Calculated properties

Zn2HgCdTe2Se2 (No. 6)
functional: Stillinger-Weber (force field)
shear modulus (Hill average): 24.05 GPa
Young's modulus (Hill average): 63.24 GPa
highest zone-centre vibration of the computed cell: 301.3 cm⁻¹
energy of mixing from CdHgZn2Te4 and CdHgZn2Se4 in the Pm structure: 7.828 meV/atom
Poisson's ratio (Hill average): 0.315
longitudinal speed of sound in a polycrystal: 3.742 km/s